Simulation summary

With PBEsol, we obtain for MgZrO3 in R-3 (temperature: 300) a lattice thermal conductivity in its best direction at 300 K by the Boltzmann equation in PBEsol of 8.66 W/(m K), a mean lattice thermal conductivity with one isotope of each element at 300 K by the Boltzmann equation in PBEsol of 8.52 W/(m K), a share of the heat-carrying phonons' scattering that is by four-phonon collisions at 300 K by the Boltzmann equation in PBEsol of 4.9 %, a free path beyond which half of the heat is carried at 300 K by the Boltzmann equation in PBEsol of 58.6 nm, a lattice thermal conductivity along a at 300 K by the Boltzmann equation in PBEsol of 8.27 W/(m K) and a lattice thermal conductivity along b at 300 K by the Boltzmann equation in PBEsol of 8.27 W/(m K). With r²SCAN+rVV10, we obtain for orthorhombic In₂AlAs₃ in Imm2, orthorhombic a density of 5.10 g/cm³, an energy above competing phases of 5 meV/atom and a cohesive energy of 3.47 eV/atom. Calculations on monoclinic Sr₃Nd₄O₉ in Cc, monoclinic with r²SCAN+rVV10 yield a bulk modulus of 113 GPa. With r²SCAN+rVV10, we obtain for the ilmenite-type TiSnO₃(0001) surface in R3̄, rhombohedral a surface energy of 0.13 J/m². Calculations on the monoclinic Mn₇F₁₆(0 0 1) surface in C2/m, monoclinic with r2SCAN yield a work function of 5.39 eV. With Boltzmann transport at a constant relaxation time (r²SCAN's bands fitted to HSE06's, with spin-orbit coupling), we obtain for rock-salt CdS a peak power factor with electrons at 600 K for 10 fs of 18.1 μW/(cm K²), a peak power factor with electrons at 600 K for 10 fs along the best axis of 18.1 μW/(cm K²), a peak power factor with holes at 600 K for 10 fs of 234.0 μW/(cm K²), a peak power factor with holes at 600 K for 10 fs along the best axis of 234.0 μW/(cm K²), a conductivity mass with 10²¹ holes per cm³ at 600 K of 0.49 mₑ and a Seebeck coefficient with 10²¹ holes per cm³ at 600 K from the bands alone of 202.3 μV/K. Calculations on BaGeTeO6 in P312 (temperature: 300) with r2SCAN yield a lattice thermal conductivity in its best direction at 300 K by the Boltzmann equation in r2SCAN of 10.12 W/(m K), a mean lattice thermal conductivity with one isotope of each element at 300 K by the Boltzmann equation in r2SCAN of 8.44 W/(m K), a share of the heat-carrying phonons' scattering that is by four-phonon collisions at 300 K by the Boltzmann equation in r2SCAN of 5.5 %, a free path beyond which half of the heat is carried at 300 K by the Boltzmann equation in r2SCAN of 27.2 nm, a lattice thermal conductivity along a at 300 K by the Boltzmann equation in r2SCAN of 10.12 W/(m K) and a lattice thermal conductivity along b at 300 K by the Boltzmann equation in r2SCAN of 10.12 W/(m K). Calculations on rhombohedral ZrTi₂Fe₉ in R3̄m, rhombohedral with r2SCAN yield an energy of formation of -0.14 eV per atom.